First-principles data

Compound; Symmetry; System; Functional; Remark; Result
RhAl; Pm-3m; free-standing 2.95 nm thick (110) film, 14 atomic layers, 300 K, current along [001]; RPBE on rescaled r²SCAN geometries; not checked against measurements; "width-normalised ballistic conductance for a chemical potential shift of -0.2 eV 17.1 G₀/nm; width-normalised ballistic conductance for a chemical potential shift of -0.1 eV 18.3 G₀/nm; width-normalised ballistic conductance for a chemical potential shift of +0.1 eV 20.1 G₀/nm; width-normalised ballistic conductance for a chemical potential shift of +0.2 eV 22.6 G₀/nm"
NH2/NH-terminated amorphous Si3N4 (4.3 NH2/nm², 4.3 NH/nm²); -; "MoO2Cl2 adsorbed on a full inhibitor layer of CF3C2H4SH (bound by CF3C2H4SH + NH2* → C3H4SF3* + NH3; 3.4 per nm²), less one molecule per cell,, 1.16 nm² cell, gas at 10 Pa"; transition-state theory on rev-vdW-DF2//r²SCAN+rVV10; "not checked against measurements; one patch of a glass that a learned potential made; the reference layer relaxed to a lower form; the slab has a lower form; with estimated vibrations"; log₁₀ of the equilibrium fractional surface coverage of the undissociated molecule at 400 °C, reactions excluded -8.9
Al-for-Ga substitution with extra H near the interface of a-SiO2 capping a-InGaZnO4 (model 2); -; 6.4 Å into the amorphous InGaZnO4 from interface 1; DFT-HSE06; "one site in one model; not checked against measurements"; "E_bind (> 0 if bound) relative to interstitial H 5.0 Å into amorphous InGaZnO4, E_F at VBM (a-InGaZnO4) 0.65 eV; E_bind (> 0 if bound) relative to interstitial H 5.0 Å into amorphous InGaZnO4, E_F at mid-gap (a-InGaZnO4) 0.65 eV; E_bind (> 0 if bound) relative to interstitial H 5.0 Å into amorphous InGaZnO4, E_F at CBM (a-InGaZnO4) 0.65 eV"
Co(0001) (clean surface); -; "surface Co atom (bonded to H and 9 Co, and to Si of the adsorbate; 0.1 Å above the adsorbate-free surface's top heavy atom) beside reacted SiHMe3 (split into C3H9Si (on Co) and H (on Co)), coverage 1.19 per nm²"; r²SCAN ΔSCF on r²SCAN+rVV10 geometries; "its lab check passed, but had no case like this; other products may be lower; about the mean of a spin-split line"; "ΔBE(Co 2p3/2) vs. the substrate peak -0.10 eV; Co 2p3/2 CLS in the initial-state approximation, relative to the substrate peak -0.09 eV; relaxation contribution to the Co 2p3/2 chemical shift with respect to the substrate peak -0.01 eV"
bare W(110) slab; -; "reaction [C5H7O2]* + MoCl5 → Cl* + [C5H7O2]MoCl4* at a full inhibitor layer of acetylacetone (enol) (bound by Hacac → C5H7O2* + ½ H2; 2.7 per nm²), 1.48 nm² cell, gas at 10 Pa"; transition-state theory on r²SCAN+rVV10; "not checked against measurements; a lower path may exist; from a constrained structure, not a true saddle; other bonds change too; the top may be a constrained point on the way into the layer; with estimated vibrations"; log10 of the rate constant of the reverse reaction in s⁻¹ at 400 °C 5.0
the gas-phase dissociative electron attachment e⁻ + Sb(vinyl)Cl2 → Sb(vinyl)Cl⁻ + Cl; -; -; B2GP-PLYP-D3(BJ)//ωB97X-D3(BJ); not checked against measurements; thermodynamic threshold (T = 0 K) 1.75 eV
amorphous InGaZnO4 with a low mass density of 5.53 g cm⁻³; -; "O atom (bonded to 1 In, 1 Ga and 2 Zn; 2.92 Å from the defect) at interstitial H (charge -1; as H on metal; nearest metals Zn at 1.6 Å, Zn at 2.0 Å, Zn at 2.6 Å, Ga at 3.1 Å and Ga at 3.2 Å)"; HSE06 on r²SCAN geometries; "such values missed their lab check; a learned potential made the glass; usually not the lowest form at this charge"; C_Q(¹⁷O) 3.97 MHz
C on N's site in free-standing monolayer ZrNCl (β); -; -; r²SCAN+rVV10; a further charge may be stable; ground-state charge for electron chemical potential at midgap -1 e
c-boron nitride; -; oxygen replacing nitrogen (O_N), charge 0, spin 1/2, about Td symmetry, nucleus: N with 4 B at 1.56 to 1.57 Å, 4.6 Å from the atom with the most spin, mean of 8 alike; DFT-HSE06; "this charge is never the stable one; may not be the lowest state of this charge; not fully relaxed; the cell is far too small for this state"; "¹⁴N HFC principal value A_ii (lowest in magnitude) 8.74 MHz; nitrogen-14 hyperfine interaction tensor eigenvalue with the middle absolute value 8.74 MHz; largest-magnitude principal component of the nitrogen-14 hyperfine interaction 8.76 MHz; core-polarization contribution to the ¹⁴N isotropic hyperfine coupling constant 0.23 MHz"
beta-carborundum; -; oxygen–vacancy complex (O_C–V_C), in its lowest form at each charge; DFT-HSE06; not checked against measurements; "charge-state transition level (+2/+1) referenced to the VBM 1.38 eV; linear pressure coefficient of ε(+2/+1) − E_VBM -3 meV/GPa; pressure coefficient of the energy separation from the (+2/+1) level up to the CBM 1 meV/GPa"
sapphire (aluminum(III) oxide); -; ruthenium interstitial (Ru_i), net spin 1 μB at charge -1 and 0 μB at charge -2; HISS; "one charge is never the lowest (negative U); such barriers missed their lab check, and real ones can be far lower"; "classical electron capture barrier at charge -1 from the configuration coordinate diagram 0.01 eV; Marcus barrier for electron capture in charge state -1 0.01 eV"
polar orthorhombic (Pca21) HfO2 with Gd on 6.25% of the cation sites and Nb on 6.25% of the cation sites; -; stress-free, one quasi-random Hf28Gd2Nb2O64 cell, single domain, axis 1 the long one and 3 along the polarization as counted from fluorite; r²SCAN+rVV10; not checked against measurements; "33 component of the piezoelectric strain tensor d -2.4 pm/V; 31 component of the piezoelectric strain tensor d -3.1 pm/V; 32 component of the piezoelectric strain tensor d -1.9 pm/V; 15 component of the piezoelectric strain tensor d -2.6 pm/V; 24 component of the piezoelectric strain tensor d 7.6 pm/V; d33,f (clamped film, along c) -3.93 pm/V"
gaseous PtF4; -; name: platinum tetrafluoride; B2GP-PLYP-D3(BJ)//ωB97X-D3(BJ); not checked against measurements; "VIE 12.48 eV; adiabatic IP 12.41 eV; vertical EA 4.98 eV; adiabatic electron affinity (AEA) 5.26 eV; anion vertical electron detachment energy (VEDE) 5.54 eV"
amorphous phase of In-Ga-Zn-O with 1:3:6 cation stoichiometry; -; "Zn atom (neighbours O at 1.88, 1.93 and 2.00 Å; nearest metal Zn at 2.63 Å; 1.56 Å from the defect) at an O vacancy holding one H (charge 0; as H on metal; the missing O was bonded to 1 Ga and 3 Zn; nearest metals Zn at 1.6 Å, Zn at 1.7 Å, Zn at 1.8 Å, Zn at 3.5 Å and Zn at 3.5 Å)"; LAK on r²SCAN geometries; "a learned potential made the glass; this form is never the stable one in HSE06"; "integrated s spin density within the atom's PAW sphere 0.011 electrons; p component of the local spin magnetization in the PAW sphere 0.035 electrons; on-site d spin population (PAW sphere) 0.028 electrons"
H–Si(100)(2×1) with one Si–H bond per dimer atom; -; "band of the rock of CH3 bonded to Si (mixed with the antisymmetric Si-C stretch of CH3 bonded to Si; the 2nd highest in wavenumber of 3 such; 2 modes per cell) at the reacting site after the step Si-H* + SiMe3Cl → Si-SiMe3* + HCl, 1.2 nm² cell"; DFT-PBEsol; "not checked against measurements; the product may have lower forms; rough, from few k-points"; IR intensity per cell summed over both in-plane directions 7.7 km/mol
nitrogen substituting for oxygen in amorphous indium gallium zinc oxide (In:Ga:Zn = 2:1:2); -; -; HISS; "a learned potential made the glass; not checked against measurements, and a related check on crystals missed; a single hole may be bound too weakly"; "standard deviation over sites of the Fermi level at which charge states +1 and 0 have equal formation energy 0.51 eV; standard deviation over sites of the Fermi level at which charge states 0 and -1 have equal formation energy 0.43 eV; intersite standard deviation of the height of the (+1/0) level above the top of the valence band 0.52 eV; intersite standard deviation of the height of the (0/-1) level above the top of the valence band 0.45 eV"
gaseous MoI⁻; -; septet, anion of: molybdenum monoiodide; B2GP-PLYP-D3(BJ)//ωB97X-D3(BJ); the quintet is spin-contaminated, so the true gap may differ much; spin-state splitting E_el(quintet) − E_el(septet) 0.36 eV
aqueous-phase hydrolytic Si–Br bond scission facilitated by H3PO4 in the Si(SiH3)3–Br cluster representing a halogen-etched Si surface; -; 3 further explicit waters, etchant at 1 mol/L, associative path; PBE0-D3(BJ)/SMD//B3LYP-D4; "this method missed its lab check; rough, as its top isn't a saddle"; "Δ‡G at 25 °C (greatest increase from the reactants or any preceding local minimum) 41.8 kJ/mol; log10 of the Eyring rate constant per bond (s⁻¹) at 25 °C and 1 M etchant 5.5"
Pt-site S in free-standing 1T-PtS2 single layer; -; -; DFT-HSE06; such values missed their lab check; "charge-state transition level (+1/0) referenced to the VBM 0.84 eV; charge-state transition level (+1/0) under the CBM 1.84 eV; (+1/0) charge transition level relative to the vacuum level -6.17 eV"
gas-phase reaction RhF → Rh + F; -; -; ωB97M-V//PBE0-D3(BJ) in PySCF; "not checked against measurements; spin-orbit coupling is treated only roughly; spin-contaminated; a ground state's spin is unsure; the program warned about an electronic state"; ΔH_diss(298 K) of the bond 421.0 kJ/mol
gas-phase ion-pair formation e⁻ + ZnHEt → ZnEt⁺ + H⁻ + e⁻; -; -; PBE0-D3(BJ)//ωB97X-D3(BJ); not checked against measurements; thermodynamic threshold (T = 0 K) 9.55 eV
carbon atom in an interstitial hole at the Σ5 (210)[001] symmetric tilt coincidence-site-lattice boundary in CsCl-structure RuAl; -; one solute atom per 1.19 nm²; RPBE; not checked against measurements; free-surface minus interface segregation energy per solute atom (Rice-Wang, negative = embrittling), with the solute at its as-cleaved surface site -0.63 eV
alpha-cristobalite SiO2 (101) surface carrying 4.9 × 10¹⁴ NH2/cm²; -; band of the scissor of NH2 bonded to Si (4 modes per cell) at the reacting site after the step N-H* + HfCl4 → N-HfCl3* + HCl, 1.6 nm² cell; DFT-PBEsol; "such values missed their lab check in r2SCAN+rVV10; one of several forms of this termination; the product may have lower forms"; intensity-weighted band centre (harmonic) 1519 cm-1
monoclinic HfO2, space group P21/c, doped with aluminum (6.25% of cation sites) and containing 1.56% compensating oxygen vacancies; -; clamped to the polar phase's (111) plane at +3% biaxial strain, in its own lowest orientation, one quasi-random Hf30Al2O63 cell; r²SCAN+rVV10; -; "effective coordination number of aluminum 5.0; mean bond distance of Al to its bonded neighbours 1.924 Å; effective coordination number of hafnium 6.6; mean bond distance of Hf to its bonded neighbours 2.121 Å; effective coordination number of oxygen 3.3; mean bond distance of O to its bonded neighbours 2.107 Å"